1. LiVSe3 (Cm): PET-MAD-S 1.6 (machine-learned potential) lowest optical-branch frequency at the BZ center (negative for an imaginary mode) 67.39 1/cm
2. Ir1 K1 S2 (R3m, rhombohedral), +3% strain along [0001], no Poisson relaxation: PET-OMAD-S+D3(BJ) (machine-learned potential) lowest optical-branch frequency at the BZ center (negative for an imaginary mode) 106.9 1/cm
3. copper aluminum ditelluride (I-42d, tetragonal): DFT-HSE06 lowest optical-branch frequency at the BZ center (negative for an imaginary mode) 58.55 1/cm
4. Ag1 Ca1 Cu1 (Imma, orthorhombic): DFT-PBEsol lowest optical-branch frequency at the BZ center (negative for an imaginary mode) 67.80 1/cm, mean free path of electrons at room temperature 8.034 nm
5. Al4GeO8 (C2/m): DFT-PBEsol lowest optical-branch frequency at the BZ center (negative for an imaginary mode) 166.8 1/cm, average ε∞ 3.261, directionally averaged long-wavelength refractive index 1.806
6. Cd1 Se3 Te2 Zn4 (Imm2, orthorhombic): DFT-PBEsol lowest optical-branch frequency at the BZ center (negative for an imaginary mode) 35.14 1/cm
7. Au1 Sr2 (Cmce, orthorhombic): AM05 (remark: doubtful: it relaxed to a cell whose proportions differ from the given one's by over 8%) lowest optical-branch frequency at the BZ center (negative for an imaginary mode) 20.20 1/cm
8. zinc telluride (P63mc, hexagonal), under 1 GPa: DFT-r2SCAN lowest optical-branch frequency at the BZ center (negative for an imaginary mode) 26.77 1/cm
9. As2 S1 Sc3 (Immm, orthorhombic), -3% equibiaxial strain in (100), other strain components zero: DFT-HSE06 lowest optical-branch frequency at the BZ center (negative for an imaginary mode) 119.8 1/cm
10. As1 Ge1 La2 Pd2 (P-6m2, hexagonal), under 4 GPa: PET-OMAD-S (machine-learned potential) lowest optical-branch frequency at the BZ center (negative for an imaginary mode) -52.70 1/cm
11. CaSnSe2 (P4/mmm): DFT-r2SCAN lowest optical-branch frequency at the BZ center (negative for an imaginary mode) -29.81 1/cm
12. B2Ga2Al3P7 (R3m), on the lattice of B2Ga2Al3As7: DFT-PBEsol lowest optical-branch frequency at the BZ center (negative for an imaginary mode) 52.30 1/cm